Calculated properties

| Crystal | Symmetry | Theory | Remark | RPBE adsorption energy difference (CO minus COOH) [eV] |
|---|---|---|---|---|
| LiNi4Cu7 | P-1 | RPBE | −0.57 eV and −0.69 eV on other faces | -0.99 |
| CuSiAsTe | R3m | RPBE | +0.31 eV and +0.11 eV on other faces | 0.49 |